[r²SCAN] NiPd3S4 (space group P42/m, No. 84), absolute temperature 300 K: frequency below which heat is carried in 100 nm grains (50%) = 74 cm-1, frequency below which heat is carried in 100 nm grains (90%) = 140 cm-1